Calculated properties

Task: estimate the HSE06 on r2SCAN+rVV10 geometries result for Y,W:HfO$_2$, orthorhombic Pbcn, 12.5% Y + 6.25% W on cation sites (cell and ions relaxed to zero stress, single Hf$_{26}$Y$_4$W$_2$O$_{64}$ SQS cell) (remark: not checked against measurements).
Answer: calculated band gap (counting any defect levels) 4.25 eV